DFT results

Q: What does DFT-r2SCAN give for Ac1 Ba1 N4 Tc1 in P2$_{1}$/m, no. 11?
A: The Ba-site V$_{zz}$ is -6.80 ×10²¹ V/m², the electric field gradient asymmetry η at the barium nucleus is 0.98, the unsigned quadrupole coupling constant (QCC) of Ba is 38.8 MHz, the highest zero-field quadrupole resonance frequency of the Ba nuclei is 22.3 MHz, the Ac-site V$_{zz}$ is 23.1 ×10²¹ V/m² and the electric field gradient asymmetry η at the actinium nucleus is 0.74.

Q: What does DFT-r2SCAN give for C1 Na2 O7 P1 Tl1 in P2$_{1}$/m, no. 11?
A: The C-site V$_{zz}$ is 3.05 ×10²¹ V/m², the electric field gradient asymmetry η at the carbon nucleus is 0.41, the P-site V$_{zz}$ is 1.04 ×10²¹ V/m² and the electric field gradient asymmetry η at the phosphorus nucleus is 0.74.

Task: estimate the DFT-r2SCAN result for Pd6CuSb in C2/m.
Answer: Cu-site V$_{zz}$ 0.84 ×10²¹ V/m², electric field gradient asymmetry η at the copper nucleus 0.54, unsigned quadrupole coupling constant (QCC) of Cu 4.48 MHz, highest zero-field quadrupole resonance frequency of the Cu nuclei 2.34 MHz, Sb-site V$_{zz}$ -5.88 ×10²¹ V/m² and electric field gradient asymmetry η at the antimony nucleus 0.40

Task: estimate the DFT-r2SCAN result for Al1 Cu6 Sc2 in P$\bar{3}$m1, no. 164.
Answer: Sc-site V$_{zz}$ 0.30 ×10²¹ V/m², electric field gradient asymmetry η at the scandium nucleus 0.01, unsigned quadrupole coupling constant (QCC) of Sc 1.62 MHz, highest zero-field quadrupole resonance frequency of the Sc nuclei 0.346 MHz, Cu-site V$_{zz}$ 1.64 ×10²¹ V/m² and electric field gradient asymmetry η at the copper nucleus 0.78

Task: estimate the DFT-r2SCAN result for LiNb3O8 in P21/c.
Answer: Li-site V$_{zz}$ 0.034 ×10²¹ V/m², electric field gradient asymmetry η at the lithium nucleus 0.74, unsigned quadrupole coupling constant (QCC) of Li 0.033 MHz and highest zero-field quadrupole resonance frequency of the Li nuclei 0.018 MHz

Q: What does DFT-r2SCAN give for Ba3 Ni2 Zn4 in C2/m, no. 12?
A: The Ni-site V$_{zz}$ is 2.33 ×10²¹ V/m², the electric field gradient asymmetry η at the nickel nucleus is 0.49, the unsigned quadrupole coupling constant (QCC) of Ni is 9.12 MHz and the highest zero-field quadrupole resonance frequency of the Ni nuclei is 4.74 MHz.

Task: estimate the DFT-r2SCAN result for Au1 Mn2 Ti3 in P4/mmm, no. 123.
Answer: Mn-site V$_{zz}$ 0.65 ×10²¹ V/m², electric field gradient asymmetry η at the manganese nucleus 0.00, unsigned quadrupole coupling constant (QCC) of Mn 5.21 MHz and highest zero-field quadrupole resonance frequency of the Mn nuclei 1.56 MHz

Task: estimate the DFT-r2SCAN result for Ca2 F1 O6 Ta2 in Fd$\bar{3}$m, no. 227.
Answer: F-site V$_{zz}$ 0.00 ×10²¹ V/m²